bond scission of adsorbed CH₃C(O)₂CHC(CH₃)O that gives CH₃C(O)₂CHC(CH₂)O* and H* on molybdenum (111)
functional: harmonic transition-state theory on RPBE//rev-vdW-DF2
log10 of the rate constant of the forward reaction in s⁻¹ at 200 °C: 11.1
log10 of the rate constant of the forward reaction in s⁻¹ at 300 °C: 11.3
log10 of the rate constant of the forward reaction in s⁻¹ at 400 °C: 11.5
common logarithm of the rate constant of the back reaction in s⁻¹ per site, at 300 °C and unit coverages: 7.8

the reaction CH3C(C)CH2* → CH3C(C)CH* + H* on Al/Ni-terminated NiAl(110)
functional: harmonic transition-state theory on optB88-vdW//rev-vdW-DF2
remark: the same calculation in rev-vdW-DF2 missed its lab check on barriers
log10 of the rate constant of the forward reaction in s⁻¹ at 200 °C: 3.0
log10 of the rate constant of the forward reaction in s⁻¹ at 300 °C: 4.7
log10 of the rate constant of the forward reaction in s⁻¹ at 400 °C: 6.0
common logarithm of the rate constant of the back reaction in s⁻¹ per site, at 300 °C and unit coverages: 5.3

the reaction SiHCl3* → SiCl3* + H* on Si-terminated HfSi(210) (axes b < c < a)
functional: harmonic transition-state theory on r²SCAN+rVV10//rev-vdW-DF2
remark: the same calculation in rev-vdW-DF2 missed its lab check on barriers; it probably has a faster way to split
log10 of the rate constant of the forward reaction in s⁻¹ at 200 °C: 12.5
log10 of the rate constant of the forward reaction in s⁻¹ at 300 °C: 12.5
log10 of the rate constant of the forward reaction in s⁻¹ at 400 °C: 12.5
common logarithm of the rate constant of the back reaction in s⁻¹ per site, at 300 °C and unit coverages: 9.4
log10 of the probability of reaction per surface impingement from the gas at 300 °C: 0.0

the reaction CH2CH(CH2)O* → CH2CH(CH)O* + H* on Ir(211)
functional: harmonic transition-state theory on optB88-vdW//rev-vdW-DF2
remark: the same calculation in rev-vdW-DF2 missed its lab check on barriers
log10 of the rate constant of the forward reaction in s⁻¹ at 200 °C: 3.8
log10 of the rate constant of the forward reaction in s⁻¹ at 300 °C: 5.4
log10 of the rate constant of the forward reaction in s⁻¹ at 400 °C: 6.5
common logarithm of the rate constant of the back reaction in s⁻¹ per site, at 300 °C and unit coverages: 2.7

H₂* + F* → HF* + H* on the silicon-terminated (112) surface of tetragonal WSi₂
functional: harmonic transition-state theory on RPBE//rev-vdW-DF2
log₁₀(k1/s⁻¹), forward step, per site with θ = 1 for each adsorbed reactant, T = 200 °C: -9.8
log₁₀(k1/s⁻¹), forward step, per site with θ = 1 for each adsorbed reactant, T = 300 °C: -6.5
log₁₀(k1/s⁻¹), forward step, per site with θ = 1 for each adsorbed reactant, T = 400 °C: -4.2
common logarithm of the rate constant of the back reaction in s⁻¹ per site, at 300 °C and unit coverages: 4.4

reaction Ta(CH3NCH2)(N(CH3)2)4* → Ta(N(CH3)2)4* + CH3NCH2* on Si-terminated TaSi2(10-12)
functional: harmonic transition-state theory on optB88-vdW//rev-vdW-DF2
remark: the same calculation in rev-vdW-DF2 missed its lab check on barriers; an earlier saddle may be higher
log10 of the rate constant of the forward reaction in s⁻¹ at 200 °C: 1.2
log10 of the rate constant of the forward reaction in s⁻¹ at 300 °C: 3.2
log10 of the rate constant of the forward reaction in s⁻¹ at 400 °C: 4.6
common logarithm of the rate constant of the back reaction in s⁻¹ per site, at 300 °C and unit coverages: -7.9

the reaction BHN(C(CH3)(NCH3))(CH3)* → Me-amd* + BH* on Rh(111), Me-amd: N,N'-dimethylacetamidinate
functional: harmonic transition-state theory on r²SCAN+rVV10//rev-vdW-DF2
remark: the same calculation in rev-vdW-DF2 missed its lab check on barriers; only an estimate, as no saddle converged; the slab's lower magnetic state isn't used
log10 of the rate constant of the forward reaction in s⁻¹ at 200 °C: 4.7
log10 of the rate constant of the forward reaction in s⁻¹ at 300 °C: 6.4
log10 of the rate constant of the forward reaction in s⁻¹ at 400 °C: 7.6
common logarithm of the rate constant of the back reaction in s⁻¹ per site, at 300 °C and unit coverages: 8.4

CH₃C(CH)O* + O* → CH₃C(C)O* + OH* on Cu(111)
functional: harmonic transition-state theory on r²SCAN+rVV10//rev-vdW-DF2
remark: the same calculation in rev-vdW-DF2 missed its lab check on barriers
log₁₀(k1/s⁻¹), forward step, per site with θ = 1 for each adsorbed reactant, T = 200 °C: 0.2
log₁₀(k1/s⁻¹), forward step, per site with θ = 1 for each adsorbed reactant, T = 300 °C: 2.4
log₁₀(k1/s⁻¹), forward step, per site with θ = 1 for each adsorbed reactant, T = 400 °C: 4.0
common logarithm of the rate constant of the back reaction in s⁻¹ per site, at 300 °C and unit coverages: 4.3

reaction Ru(EtCp)(dmpd)* + O* → Ru(cyclo[C(CH2CH2)CHCHCHCH])(dmpd)* + OH* on Ru(10-11), dmpd: 2,4-dimethylpentadienyl
functional: harmonic transition-state theory on optB88-vdW//rev-vdW-DF2
remark: the same calculation in rev-vdW-DF2 missed its lab check on barriers
log₁₀(k1/s⁻¹), forward step, per site with θ = 1 for each adsorbed reactant, T = 200 °C: -3.2
log₁₀(k1/s⁻¹), forward step, per site with θ = 1 for each adsorbed reactant, T = 300 °C: -0.5
log₁₀(k1/s⁻¹), forward step, per site with θ = 1 for each adsorbed reactant, T = 400 °C: 1.3
common logarithm of the rate constant of the back reaction in s⁻¹ per site, at 300 °C and unit coverages: -23.6

reaction Ta((CH3)3CN)(N(CH3)2)3* + H* → Ta((CH3)3CN)(N(CH3)2)2* + HN(CH3)2* on Al-terminated Al3Ta(110)
functional: harmonic transition-state theory on r²SCAN+rVV10//rev-vdW-DF2
remark: the same calculation in rev-vdW-DF2 missed its lab check on barriers
log₁₀(k1/s⁻¹), forward step, per site with θ = 1 for each adsorbed reactant, T = 200 °C: 1.9
log₁₀(k1/s⁻¹), forward step, per site with θ = 1 for each adsorbed reactant, T = 300 °C: 4.1
log₁₀(k1/s⁻¹), forward step, per site with θ = 1 for each adsorbed reactant, T = 400 °C: 5.7
common logarithm of the rate constant of the back reaction in s⁻¹ per site, at 300 °C and unit coverages: -2.6

the reaction Al(CH3CH(CH2)CH3)3* → Al(CH3CH(CH2)CH3)2* + CH3CH(CH2)CH3* on Al-terminated γ-TiAl(110)
functional: harmonic transition-state theory on r²SCAN+rVV10//rev-vdW-DF2
remark: the same calculation in rev-vdW-DF2 missed its lab check on barriers; the slab's lower magnetic state isn't used
log10 of the rate constant of the forward reaction in s⁻¹ at 200 °C: 11.9
log10 of the rate constant of the forward reaction in s⁻¹ at 300 °C: 12.1
log10 of the rate constant of the forward reaction in s⁻¹ at 400 °C: 12.2
common logarithm of the rate constant of the back reaction in s⁻¹ per site, at 300 °C and unit coverages: 8.1
log10 of the probability of reaction per surface impingement from the gas at 300 °C: 0.0

CH₃C(CH)NC* + O* → CH₃C(C)NC* + OH* on Ni(111)
functional: harmonic transition-state theory on RPBE//rev-vdW-DF2
log₁₀(k1/s⁻¹), forward step, per site with θ = 1 for each adsorbed reactant, T = 200 °C: 1.5
log₁₀(k1/s⁻¹), forward step, per site with θ = 1 for each adsorbed reactant, T = 300 °C: 3.6
log₁₀(k1/s⁻¹), forward step, per site with θ = 1 for each adsorbed reactant, T = 400 °C: 5.1
common logarithm of the rate constant of the back reaction in s⁻¹ per site, at 300 °C and unit coverages: 3.4

reaction Ti(CH3CH(CH3)O)4(NH2)* → Ti(CH3CH(CH3)O)4* + NH2* on N/Ti-terminated TiN(100)
functional: harmonic transition-state theory on r²SCAN+rVV10//rev-vdW-DF2
remark: the same calculation in rev-vdW-DF2 missed its lab check on barriers
log10 of the rate constant of the forward reaction in s⁻¹ at 200 °C: 1.5
log10 of the rate constant of the forward reaction in s⁻¹ at 300 °C: 3.5
log10 of the rate constant of the forward reaction in s⁻¹ at 400 °C: 5.0
common logarithm of the rate constant of the back reaction in s⁻¹ per site, at 300 °C and unit coverages: 6.1

decomposition SiCl₂F* → SiClF* + Cl* over Si-terminated IrSi(011), indexed with b < a < c
functional: harmonic transition-state theory on optB88-vdW//rev-vdW-DF2
remark: the same calculation in rev-vdW-DF2 missed its lab check on barriers
log10 of the rate constant of the forward reaction in s⁻¹ at 200 °C: 12.4
log10 of the rate constant of the forward reaction in s⁻¹ at 300 °C: 12.4
log10 of the rate constant of the forward reaction in s⁻¹ at 400 °C: 12.5
common logarithm of the rate constant of the back reaction in s⁻¹ per site, at 300 °C and unit coverages: 7.2

reaction Al(hfac)Cl2* → Al(hfac)Cl* + Cl* on Al-terminated θ-CuAl2(001), hfac: hexafluoroacetylacetonate
functional: harmonic transition-state theory on r²SCAN+rVV10//rev-vdW-DF2
remark: the same calculation in rev-vdW-DF2 missed its lab check on barriers
log10 of the rate constant of the forward reaction in s⁻¹ at 200 °C: 10.5
log10 of the rate constant of the forward reaction in s⁻¹ at 300 °C: 10.9
log10 of the rate constant of the forward reaction in s⁻¹ at 400 °C: 11.2
common logarithm of the rate constant of the back reaction in s⁻¹ per site, at 300 °C and unit coverages: 9.0
log10 of the probability of reaction per surface impingement from the gas at 300 °C: 0.0

B2* → 2 B* on the Si-terminated (111) surface of CoSi₂
functional: harmonic transition-state theory on optB88-vdW//rev-vdW-DF2
remark: the same calculation in rev-vdW-DF2 missed its lab check on barriers; the saddle has no imaginary mode on a rigid slab; the barrier may be too low, as DFT didn't follow the whole path
log10 of the rate constant of the forward reaction in s⁻¹ at 200 °C: -3.5
log10 of the rate constant of the forward reaction in s⁻¹ at 300 °C: -0.6
log10 of the rate constant of the forward reaction in s⁻¹ at 400 °C: 1.4
common logarithm of the rate constant of the back reaction in s⁻¹ per site, at 300 °C and unit coverages: 6.6

reaction TaNBr* → TaN* + Br* on N-terminated ε-TaN(10-11)
functional: harmonic transition-state theory on r²SCAN+rVV10//rev-vdW-DF2
remark: the same calculation in rev-vdW-DF2 missed its lab check on barriers
log10 of the rate constant of the forward reaction in s⁻¹ at 200 °C: 8.4
log10 of the rate constant of the forward reaction in s⁻¹ at 300 °C: 9.1
log10 of the rate constant of the forward reaction in s⁻¹ at 400 °C: 9.6
common logarithm of the rate constant of the back reaction in s⁻¹ per site, at 300 °C and unit coverages: 9.9

bond scission of adsorbed SiH₃N(CH₃)₂ that gives N(CH₃)₂* and SiH₃* on Si-terminated MoSi₂(112) with the tetragonal crystal structure
functional: harmonic transition-state theory on RPBE//rev-vdW-DF2
log10 of the rate constant of the forward reaction in s⁻¹ at 200 °C: 8.4
log10 of the rate constant of the forward reaction in s⁻¹ at 300 °C: 9.1
log10 of the rate constant of the forward reaction in s⁻¹ at 400 °C: 9.6
common logarithm of the rate constant of the back reaction in s⁻¹ per site, at 300 °C and unit coverages: -1.2
log10 of the probability of reaction per surface impingement from the gas at 300 °C: -7.6

the reaction SiCl2OC(CH3)(CHC(CH3)(O))* → SiClOC(CH3)(CHC(CH3)(O))* + Cl* on Si-terminated MnP-type RhSi(011) (axes b < a < c)
functional: harmonic transition-state theory on r²SCAN+rVV10//rev-vdW-DF2
remark: the same calculation in rev-vdW-DF2 missed its lab check on barriers
log10 of the rate constant of the forward reaction in s⁻¹ at 200 °C: 10.0
log10 of the rate constant of the forward reaction in s⁻¹ at 300 °C: 10.6
log10 of the rate constant of the forward reaction in s⁻¹ at 400 °C: 10.9
common logarithm of the rate constant of the back reaction in s⁻¹ per site, at 300 °C and unit coverages: 4.5

the reaction SiN(CH3)2* + H* → HN(CH3)2* + Si* on Si-terminated TiSi(210) (axes b < c < a)
functional: harmonic transition-state theory on r²SCAN+rVV10//rev-vdW-DF2
remark: the same calculation in rev-vdW-DF2 missed its lab check on barriers; the saddle is only one stage's, and another may be higher; DFT didn't follow the whole path
log₁₀(k1/s⁻¹), forward step, per site with θ = 1 for each adsorbed reactant, T = 200 °C: 0.4
log₁₀(k1/s⁻¹), forward step, per site with θ = 1 for each adsorbed reactant, T = 300 °C: 2.7
log₁₀(k1/s⁻¹), forward step, per site with θ = 1 for each adsorbed reactant, T = 400 °C: 4.3
common logarithm of the rate constant of the back reaction in s⁻¹ per site, at 300 °C and unit coverages: 2.4

the reaction Co(CH2CHCH2)* → Co* + CH2CHCH2* on Al/Co-terminated CoAl(110)
functional: harmonic transition-state theory on RPBE//rev-vdW-DF2
remark: the program warned about an electronic state; the saddle has no imaginary mode on a rigid slab
log10 of the rate constant of the forward reaction in s⁻¹ at 200 °C: 1.8
log10 of the rate constant of the forward reaction in s⁻¹ at 300 °C: 3.6
log10 of the rate constant of the forward reaction in s⁻¹ at 400 °C: 4.8

formation of Al(N(CH₃)₂)2Cl* and RuCl(CO)₃* from Al(N(CH₃)₂)2* and RuCl₂(CO)₃* on the Al termination of RuAl(100)
functional: harmonic transition-state theory on RPBE//rev-vdW-DF2
remark: close to its periodic image, so may depend on the cell's size; a lower path, on which other bonds change too, may exist; a lower minimum lies just before the saddle
log₁₀(k1/s⁻¹), forward step, per site with θ = 1 for each adsorbed reactant, T = 200 °C: 7.6
log₁₀(k1/s⁻¹), forward step, per site with θ = 1 for each adsorbed reactant, T = 300 °C: 8.4
log₁₀(k1/s⁻¹), forward step, per site with θ = 1 for each adsorbed reactant, T = 400 °C: 9.0

the reaction CHNH2* → NH2* + CH* on Hf/N-terminated HfN(100)
functional: harmonic transition-state theory on optB88-vdW//rev-vdW-DF2
remark: the same calculation in rev-vdW-DF2 missed its lab check on barriers; the program warned about an electronic state
log10 of the rate constant of the forward reaction in s⁻¹ at 200 °C: 3.4
log10 of the rate constant of the forward reaction in s⁻¹ at 300 °C: 5.1
log10 of the rate constant of the forward reaction in s⁻¹ at 400 °C: 6.3
common logarithm of the rate constant of the back reaction in s⁻¹ per site, at 300 °C and unit coverages: -0.7

the reaction Co(iPr-amd)2* → Co(CH3CH(CH2)NC(CH3)NCH(CH3)CH3)(iPr-amd)* + H* on Co(0001), iPr-amd: N,N'-diisopropylacetamidinate
functional: harmonic transition-state theory on r²SCAN+rVV10//rev-vdW-DF2
remark: the same calculation in rev-vdW-DF2 missed its lab check on barriers; its magnetic state may differ from rev-vdW-DF2's; may be bound too weakly, as this method favours another spin
log10 of the rate constant of the forward reaction in s⁻¹ at 200 °C: -0.2
log10 of the rate constant of the forward reaction in s⁻¹ at 300 °C: 1.7
log10 of the rate constant of the forward reaction in s⁻¹ at 400 °C: 3.1
common logarithm of the rate constant of the back reaction in s⁻¹ per site, at 300 °C and unit coverages: -2.9
log10 of the probability of reaction per surface impingement from the gas at 300 °C: 0.0

elementary step *SiCl₂F₂ → *SiCl₂F + *F on the Si/Ti-terminated (131) facet of TiSi₂ (C54 structure, a < b < c)
functional: harmonic transition-state theory on RPBE//rev-vdW-DF2
remark: DFT didn't follow the whole path
log10 of the rate constant of the forward reaction in s⁻¹ at 200 °C: 8.0
log10 of the rate constant of the forward reaction in s⁻¹ at 300 °C: 8.7
log10 of the rate constant of the forward reaction in s⁻¹ at 400 °C: 9.3
common logarithm of the rate constant of the back reaction in s⁻¹ per site, at 300 °C and unit coverages: -5.9
log10 of the probability of reaction per surface impingement from the gas at 300 °C: -8.3

the reaction SiCl3OC(CH3)(CHC(CH3)(O))* → SiCl2OC(CH3)(CHC(CH3)(O))* + Cl* on Ni/Si-terminated NiSi(111)
functional: harmonic transition-state theory on rev-vdW-DF2
remark: this method missed its lab check on barriers; a lower, chelated state may have been missed; the saddle is mainly another motion than the bond's breaking
log10 of the rate constant of the forward reaction in s⁻¹ at 200 °C: 2.6
log10 of the rate constant of the forward reaction in s⁻¹ at 300 °C: 4.2
log10 of the rate constant of the forward reaction in s⁻¹ at 400 °C: 5.4

reaction W(N(CH3)2)2* + O* → W(CH3NCH2)(N(CH3)2)* + OH* on W(110)
functional: harmonic transition-state theory on rev-vdW-DF2
remark: this method missed its lab check on barriers
log₁₀(k1/s⁻¹), forward step, per site with θ = 1 for each adsorbed reactant, T = 200 °C: -4.9
log₁₀(k1/s⁻¹), forward step, per site with θ = 1 for each adsorbed reactant, T = 300 °C: -1.8
log₁₀(k1/s⁻¹), forward step, per site with θ = 1 for each adsorbed reactant, T = 400 °C: 0.4
common logarithm of the rate constant of the back reaction in s⁻¹ per site, at 300 °C and unit coverages: 3.0

Al(CH₃)₂Cl₂* + ScCl₂* -> Al(CH₃)Cl₂* + Sc(CH₃)Cl₂* on Al/Sc-terminated Al₃Sc (111)
functional: harmonic transition-state theory on optB88-vdW//rev-vdW-DF2
remark: the same calculation in rev-vdW-DF2 missed its lab check on barriers; the saddle is only one stage's, and another may be higher; DFT didn't follow the whole path
log₁₀(k1/s⁻¹), forward step, per site with θ = 1 for each adsorbed reactant, T = 200 °C: 3.6
log₁₀(k1/s⁻¹), forward step, per site with θ = 1 for each adsorbed reactant, T = 300 °C: 5.2
log₁₀(k1/s⁻¹), forward step, per site with θ = 1 for each adsorbed reactant, T = 400 °C: 6.4
common logarithm of the rate constant of the back reaction in s⁻¹ per site, at 300 °C and unit coverages: 2.7

the reaction P2* → 2 P* on Al/Rh-terminated RhAl(110)
functional: harmonic transition-state theory on r²SCAN+rVV10//rev-vdW-DF2
remark: the same calculation in rev-vdW-DF2 missed its lab check on barriers; an adsorbate's atoms are at most weakly bonded to each other
log10 of the rate constant of the forward reaction in s⁻¹ at 200 °C: 4.2
log10 of the rate constant of the forward reaction in s⁻¹ at 300 °C: 5.7
log10 of the rate constant of the forward reaction in s⁻¹ at 400 °C: 6.7

cleavage of iodine from surface-bound MoO₂I₂, with MoO₂I and I both staying adsorbed, on Mo₃Si(110) terminated by silicon
functional: harmonic transition-state theory on r²SCAN+rVV10//rev-vdW-DF2
remark: the same calculation in rev-vdW-DF2 missed its lab check on barriers; it probably has a faster way to split
log10 of the rate constant of the forward reaction in s⁻¹ at 200 °C: 6.6
log10 of the rate constant of the forward reaction in s⁻¹ at 300 °C: 7.8
log10 of the rate constant of the forward reaction in s⁻¹ at 400 °C: 8.6
common logarithm of the rate constant of the back reaction in s⁻¹ per site, at 300 °C and unit coverages: 8.3
log10 of the probability of reaction per surface impingement from the gas at 300 °C: 0.0

the reaction C2H6* → 2 CH3* on Si-terminated ZrSi2(021) (axes c < a < b)
functional: harmonic transition-state theory on RPBE//rev-vdW-DF2
remark: the reactant is unbound in this method, so this means little
log10 of the rate constant of the forward reaction in s⁻¹ at 200 °C: -11.6
log10 of the rate constant of the forward reaction in s⁻¹ at 300 °C: -7.4
log10 of the rate constant of the forward reaction in s⁻¹ at 400 °C: -4.4

the reaction Co(acac)2* + H* → Co(acac)* + Hacac* on Co/Si-terminated CoSi(100), Hacac: acetylacetone (enol), acac: acetylacetonate
functional: harmonic transition-state theory on optB88-vdW//rev-vdW-DF2
remark: the same calculation in rev-vdW-DF2 missed its lab check on barriers; DFT didn't follow the whole path
log₁₀(k1/s⁻¹), forward step, per site with θ = 1 for each adsorbed reactant, T = 200 °C: -1.0
log₁₀(k1/s⁻¹), forward step, per site with θ = 1 for each adsorbed reactant, T = 300 °C: 1.7
log₁₀(k1/s⁻¹), forward step, per site with θ = 1 for each adsorbed reactant, T = 400 °C: 3.6
common logarithm of the rate constant of the back reaction in s⁻¹ per site, at 300 °C and unit coverages: 2.1